First-principles data

- Ba3Sr3Ir3AlGa2 (Cm): r2SCAN average DOS within approximately ±0.4 eV of the Fermi level 0.778 states/eV per atom, Voigt–Reuss–Hill shear modulus 7.70 GPa, VRH Young's modulus 20.96 GPa, frequency of the highest optical mode at Γ in the computed cell 316.6 1/cm, energy relative to the composition-weighted average of BaSrIrGa and BaSrIrAl in their R3m forms -2.570 meV atom⁻¹, polycrystalline Poisson's ratio ν (Hill average) 0.362
- Sc4SnGeS2 (P2/m): PBEsol average DOS within approximately ±0.4 eV of the Fermi level 0.561 states/eV per atom
- zirconium nickel silicide ZrNiSi (P4/nmm): r2SCAN average DOS within approximately ±0.4 eV of the Fermi level 0.611 states/eV per atom
- B11 TiAg (P4/nmm), Co substituting for Ag, 1 in 16: r2SCAN+rVV10 average DOS within approximately ±0.4 eV of the Fermi level 0.528 states/eV per atom
- Bi2Te3-type In2Te3 (R-3m): LDA average DOS within approximately ±0.4 eV of the Fermi level 0.381 states/eV per atom
- ordered TaAs<sub>1.5</sub>P<sub>0.5</sub> (C2/m), As-site Pb (8-fold site), substituted fraction x = 1/18: r2SCAN+SOC average DOS within approximately ±0.4 eV of the Fermi level 0.198 states/eV per atom
- Ti2NbMo5 (I4/mmm), neutral Nb-on-Mo antisite (next to 8 Mo), 32-atom cell: SOGGA11 average DOS within approximately ±0.4 eV of the Fermi level 1.018 states/eV per atom
- Mo<sub>10</sub>Si<sub>5</sub>P (C2): BEEF-vdW average DOS within approximately ±0.4 eV of the Fermi level 0.732 states/eV per atom
- Fe-Co-Pt compound Fe<sub>9</sub>Co<sub>2</sub>Pt (P4/mmm), Co-site Ni, substituted fraction x = 1/4: r2SCAN average DOS within approximately ±0.4 eV of the Fermi level 0.487 states/eV per atom, spin polarisation in the vicinity of the Fermi level -46.51 %, total magnetic moment per cell 57.14 μ_B, maximum site-projected spin moment 2.943 μ_B
- Ni-Cu-Al compound Ni<sub>2</sub>CuAl<sub>3</sub> (P2<sub>1</sub>/m): r2SCAN average DOS within approximately ±0.4 eV of the Fermi level 0.284 states/eV per atom
- damiaoite (PtIn<sub>2</sub>), Pt-site Sn, 12.5% Sn doping: SG4 average DOS within approximately ±0.4 eV of the Fermi level 0.366 states/eV per atom
- Zr-Ta compound ZrTa<sub>2</sub> (Fd-3m), neutral Ta on the Zr site, 24-atom supercell: r2SCAN+SOC average DOS within approximately ±0.4 eV of the Fermi level 1.662 states/eV per atom